DFT results

Task: estimate the AM05 result for trigonal Sn2AuNi9 (P-3m1) (remark: doubtful: it includes the strain energy of another functional's geometry).
Answer: formation energy -0.03 eV atom⁻¹

Task: estimate the PBEsol result for trigonal PdFe2 (P-3m1).
Answer: DOS near EF (about ±0.2 eV) 1.160 states/eV per atom, spin polarisation near the Fermi level -78.89 % and highest spin moment of any atom 2.910 μB

Task: estimate the mBEEF result for LaCoRhPt3 (Imma) (remark: not the ground state).
Answer: net magnetization 0.43 μ_B/atom

Task: estimate the rev-vdW-DF2 result for hexagonal TiSe2 (P63mc) (ε_biax = +1.6% in the (0001) plane) (remark: doubtful: the average over energy may be far from the value at the Fermi level itself, and can even change the other way).
Answer: DOS near EF (about ±0.2 eV) 0.358 states/eV per atom

Task: estimate the r2SCAN result for tetragonal Zn2Cu2RbAs3 (P-4m2).
Answer: formation energy -0.25 eV atom⁻¹

Task: estimate the M06-HF result for monoclinic AuAgSr2O4 (C2/m).
Answer: calculated smallest valence-to-conduction band gap at the same k-point 9.069 eV

Task: estimate the vdW-DF-C09 result for WCu8 (I4/mmm) (on the lattice of WIr8).
Answer: DOS near EF (about ±0.2 eV) 0.718 states/eV per atom

Q: What does PET-MAD-S 1.6 (machine-learned potential) give for AuZn8 (I4/mmm)?
A: The volume is 14.6 Å^3/atom.

Q: What does r2SCAN give for orthorhombic NbScY2O7 (Cmcm)?
A: The orientationally averaged effective hole mass (harmonic average) is 2.577 m_0.

Q: What does PBEsol+DMFT give for tetragonal CoRh4Zr5 (P4/mmm)?
A: The max. long-lived d moment (PM state) is 0.482 μB, the largest instantaneous d-electron local moment is 1.494 μB and the quasiparticle mass enhancement factor m*/mb is 1.206.

Q: What does HSE06 give for tetragonal AgMgBa6 (I4/mmm)?
A: The bulk elastic modulus is 11 GPa.

Q: What does r2SCAN give for ZrW2CrN2 (P4mm)?
A: The formation energy is -0.63 eV atom⁻¹.

Q: What does PBEsol give for tetragonal AgPt8 (I4/mmm) (in the unit cell of Fe8Ag)?
A: The DOS near EF (about ±0.2 eV) is 0.656 states/eV per atom.

Task: estimate the HSE06 result for orthorhombic WNbTa2Se8 (Pmm2) (ε_biax = +4.5% in the (010) plane).
Answer: DOS near EF (about ±0.4 eV) 0.392 states/eV per atom

Task: estimate the r2SCAN result for tetragonal Li5NiTi2 (I4/mmm).
Answer: mass density 2.585 g/cm3, ⟨dNN⟩ 2.609 angstrom, lattice parameter along the a axis 3.690 angstrom, unit-cell parameter c 17.85 angstrom and mean bond length between the Li site and its 12 nearest neighbours 2.775 angstrom

Task: estimate the HSE06+D3 result for trigonal Pt2SnSSe5 (P3m1) (ε_biax = -3.6% in the (0001) plane).
Answer: strain along the (0001) plane normal 6.224 %